Computed values

Calculations on Fr2K2OCl2 (I4/mmm) with DFT-r2SCAN yield a lowest optical phonon at the zone centre (negative if imaginary) of 28.21 cm⁻¹, a mean electronic relative permittivity of 2.778 and a long-wavelength refractive index (mean over directions) of 1.667.